Simulation summary

Task: estimate the r²SCAN+rVV10 result for trisilylamine adsorbed on Si0.5Ge0.5(100)-(2×1), with one H on each dimer atom (molecularly adsorbed at 0.82 per nm²) (remark: one random arrangement of the alloy).
Answer: nearest nonbonded approach of adsorbate Si to surface H 2.84 Å